First-principles data

Within DFT-LDA, the (100) surface of Zr2TiN2 (C2/m) (9.2 Å film) (remark: doubtful: it includes the strain energy of another functional's geometry) is found to have a surface energy of 2.87 J/m2.
HfSiGe5C7 (#8) was studied in GGA-PBEsol, where its energy of formation equals 0.27 eV/atom.
Within HSE12s, a BaCaZn(110) slab (#129) (10.9 Å film) (remark: doubtful: it includes the strain energy of another functional's geometry) is found to have a surface energy of 0.41 J/m2.
hexagonal WSi2 (P6222) was studied in r2SCAN+D3(BJ)-ATM, where its calculated gap between filled and empty levels equals 0.124 eV.